Crystal & Symmetry & System & Functional & Remark & Result \\
\hline
HfTa4VC4 & P2/m, monoclinic & point defect S_C (next to 2 Hf, 3 Ta and 1 V), 1 in 16 & HISS & - & electronic density of states near the Fermi level (within about 0.4 eV) 0.262 states/eV per atom \\
Hf5Ge3 & P6_3/mcm, hexagonal & point defect W_Ge, 1 in 12 & r2SCAN & - & electronic density of states near the Fermi level (within about 0.4 eV) 0.523 states/eV per atom \\
Zr2WMo3 & R-3m, rhombohedral & point defect W_Mo (q = 0), 24-atom cell & vdW-DF3-opt1 & - & electronic density of states near the Fermi level (within about 0.4 eV) 0.608 states/eV per atom \\
Hf4FeNiAs2 & Pm, monoclinic & - & r²SCAN+rVV10 & - & electronic density of states near the Fermi level (within about 0.4 eV) 0.626 states/eV per atom \\
VNi2Zn & P4/mmm, tetragonal & - & r²SCAN+SOC & - & electronic density of states near the Fermi level (within about 0.4 eV) 0.675 states/eV per atom \\
PuCo2Si2 & Fmmm, orthorhombic & - & LDA & - & electronic density of states near the Fermi level (within about 0.4 eV) 1.772 states/eV per atom; maximum local spin moment 4.590 Bohr magnetons \\
HfTaNbN3 & P3m1, trigonal & - & BEEF-vdW & - & electronic density of states near the Fermi level (within about 0.4 eV) 0.280 states/eV per atom \\
HfTi2RuO8 & Pmmm & Cr substituting for Ti (site 2 of 2), 1 in 6 & HSE06 & not the ground state & electronic density of states near the Fermi level (within about 0.4 eV) 0.010 states/eV per atom; total spin magnetic moment of the cell 10 Bohr magnetons; maximum local spin moment 2.628 Bohr magnetons \\
Hf4VC5 & I4/mmm & neutral Hf vacancy (site 2 of 2), 50-atom cell & rev-vdW-DF2 & - & electronic density of states near the Fermi level (within about 0.4 eV) 0.317 states/eV per atom \\
Nb2Ni2GeSi & P4mm, tetragonal & point defect He_i (q = 0), 24-atom cell & HSE06 & - & electronic density of states near the Fermi level (within about 0.4 eV) 0.488 states/eV per atom \\
Zr3CN & R3m, rhombohedral & point defect Hf_Zr (next to 3 N), 1 in 21 & r2SCAN & - & electronic density of states near the Fermi level (within about 0.4 eV) 0.504 states/eV per atom \\
Sr5Ge2Sb & Fmmm, orthorhombic & point defect Ge_Sb (q = 0), 32-atom cell & PBEsol & - & electronic density of states near the Fermi level (within about 0.4 eV) 0.357 states/eV per atom \\
ZrPt3Se5Te3 & P3m1 & I substituting for Se (site 5 of 5), 1 in 15 & rVV10 & - & electronic density of states near the Fermi level (within about 0.4 eV) 0.417 states/eV per atom \\
CrNbCN & R3m, rhombohedral & point defect Mo_Nb, 1 in 7 & PBEsol & - & electronic density of states near the Fermi level (within about 0.4 eV) 0.483 states/eV per atom; spin polarization near the Fermi level 24.10 %; total spin magnetic moment of the cell 12.12 Bohr magnetons; maximum local spin moment 1.762 Bohr magnetons \\
Ni3Ti-type TiPt3 & - & point defect Sr_Ti (site 2 of 2), 1 in 12 & optB88-vdW & - & electronic density of states near the Fermi level (within about 0.4 eV) 0.494 states/eV per atom \\
PtCu & Pmc2_1, orthorhombic & - & HSE12 & - & electronic density of states near the Fermi level (within about 0.4 eV) 0.391 states/eV per atom \\
Mg3YNi8 & R3m, rhombohedral & point defect Cd_Mg (next to 4 Mg and 12 Ni), 1 in 12 & r²SCAN+rVV10 & - & electronic density of states near the Fermi level (within about 0.4 eV) 0.874 states/eV per atom \\
Pt9Cu2In & P4/mmm, tetragonal & point defect V_Pt (q = 0) (site 3 of 4), 24-atom cell & AM05 & - & electronic density of states near the Fermi level (within about 0.4 eV) 0.886 states/eV per atom \\
TaRhP & Pnma, orthorhombic & point defect As_P, 1 in 8 & OFR2 & - & electronic density of states near the Fermi level (within about 0.4 eV) 0.538 states/eV per atom \\
Fe7Ir & I4/mmm, tetragonal & point defect V_Ir (q = 0), 32-atom cell & r2SCAN & - & electronic density of states near the Fermi level (within about 0.4 eV) 0.686 states/eV per atom; spin polarization near the Fermi level -53.70 %; total spin magnetic moment of the cell 79.65 Bohr magnetons; maximum local spin moment 2.981 Bohr magnetons \\
In3AlN3As & P3m1, trigonal & - & optB86b-vdW & - & electronic density of states near the Fermi level (within about 0.4 eV) 0.072 states/eV per atom \\
trinickel silicide & Pm-3m, cubic & point defect Pd_Ni, 1 in 24 & HSE06 & - & electronic density of states near the Fermi level (within about 0.4 eV) 0.402 states/eV per atom \\
Mg2RhAu4 & I4/mmm, tetragonal & point defect Rh_Au (q = 0), 28-atom cell & r2SCAN & - & electronic density of states near the Fermi level (within about 0.4 eV) 0.459 states/eV per atom \\
Nb5Fe & P4/mmm, tetragonal & - & r2SCAN & - & electronic density of states near the Fermi level (within about 0.4 eV) 0.996 states/eV per atom; spin polarization near the Fermi level 7.38 %; maximum local spin moment 2.021 Bohr magnetons \\
SiGe & R3, rhombohedral & point defect As_Ge (next to 2 Ge and 2 Si), 1 in 16 & PBEsol & - & electronic density of states near the Fermi level (within about 0.4 eV) 0.241 states/eV per atom \\
TiNbN2 & P2/m, monoclinic & point defect V_Ti (q = 0) (site 1 of 2), 24-atom cell & r2SCAN & - & electronic density of states near the Fermi level (within about 0.4 eV) 0.402 states/eV per atom \\
Ta4InC2As & P-6m2, hexagonal & point defect Si_As, 1 in 4 & PBEsol & - & electronic density of states near the Fermi level (within about 0.4 eV) 0.377 states/eV per atom \\
Hf4InC2As & P-6m2, hexagonal & point defect In_i (q = 0), 32-atom cell & HISS & - & electronic density of states near the Fermi level (within about 0.4 eV) 0.178 states/eV per atom \\
Ta4CN & C2/m, monoclinic & point defect V_C (q = 0), 36-atom cell & HSE06 & - & electronic density of states near the Fermi level (within about 0.4 eV) 0.358 states/eV per atom \\
Si3C & P-1, triclinic & point defect P_Si (site 5 of 6), 1 in 24 & HSE06 & - & electronic density of states near the Fermi level (within about 0.4 eV) 0.096 states/eV per atom \\
Ba2PdZn3Ga4 & P-4m2, tetragonal & point defect Ga_Zn (q = 0) (4-fold site), 30-atom cell & HSEsol & - & electronic density of states near the Fermi level (within about 0.4 eV) 0.388 states/eV per atom \\
AgS2 & Pa-3, cubic & - & HSE03 & - & electronic density of states near the Fermi level (within about 0.4 eV) 0.398 states/eV per atom \\